Computed values

Cu₂InBTe₃Se [P1] / DFT-PBEsol / effective mass of electrons 0.20 m0
ScAu₂Si₂ [I4/mmm] / DFT-r2SCAN / volume per atom 17.6 Å³ per atom
Hf₃ZrCN₂ [I4mm], in the Hf₃NbCN₂ lattice / DFT-r2SCAN / calculated E_gap 0.00 eV
RbMgAsBr₃Cl₃ [P1] / DFT-r2SCAN (remark: doubtful) / hole effective mass m_h* harmonically averaged over directions 5.769 m0